Calculated properties

A (010)-oriented surface of Ti2Al2CN (Imm2, no. 44) (4.2 Å thin film) was studied in PBEsol, where its electronic density of states near the Fermi level (within about 0.2 eV) equals 0.649 states/eV per atom. A tantalum dopant on a niobium site in NbWSe3Te (P3m1, no. 156) (substituted fraction x = 1/4) was studied in PET-MAD-S 1.6 (machine-learned potential) (remark: doubtful: it includes the strain energy of another functional's geometry), where its ΔE_sub equals 0.3 eV. The (110) surface of HfZr2Ti2N5 (I4/mmm) (4.5 Å film) was studied in PBE, where its mean nearest-neighbour (NN) spacing equals 2.139 Å, its slab thickness between the outermost nuclei equals 2.306 Å and its min. internuclear distance equals 2.092 Å. Within HSE06, O substituting for F (2-fold site) in Y4As3F3 (P2/m) (16.7% O) (remark: doubtful) is found to have a total spin magnetic moment of the cell of 0.000 Bohr magnetons and a maximum local spin moment of 0.000 Bohr magnetons. Within WC, TiAl4 (C2/m, no. 12) is found to have a calculated band gap of 0.0 eV. Within r2SCAN, ordered Hf0.5Zr0.5Al3 (Cmcm, no. 63) is found to have a mass per unit volume of 5.267 g/cm3, a mean nearest-neighbour (NN) spacing of 2.817 Å, a lattice constant a of 5.637 Å, a b-axis length of 17.13 Å, a unit cell dimension c of 5.638 Å and a mean nearest-neighbour (NN) distance of zirconium for a coordination number of 12 of 2.892 Å. A nitrogen dopant on an oxygen site (4-fold site) in Sr2NiMoO6 (I4/m, no. 87) (8.33% N doping) was studied in PBEsol, where its total spin magnetic moment of the cell equals 3 Bohr magnetons and its maximum local spin moment equals 1.425 Bohr magnetons. GdO (F-43m) was studied in r2SCAN (remark: not the ground state), where its avg. Fermi velocity vF equals 2.343 10⁵ m/s and its maximum local spin moment equals 6.984 Bohr magnetons. beta-InSe (P63/mmc) was studied in PET-OMat-S+D3(BJ) (machine-learned potential), where its volume equals 30 Å^3/atom. Within PBEsol, HfGe2Si3N8 (Pm) (remark: doubtful) is found to have an orientationally averaged effective hole mass (harmonic average) of 1.530 m_0. Measurements on bulk ZrOs (Pm-3m) find a band gap of 0 eV (a metal, no gap). The (110) surface of ZrOs (Pm-3m) (11.6 Å film) was studied in PBE, where its calculated band gap equals 0.0 eV. Within PET-MAD-S 1.6 (machine-learned potential), Sc2AlRu3 (P-3m1) is found to have a vt (polycrystal) of 2.912 km s⁻¹ and an elastic Debye temperature θD of 390.6 K.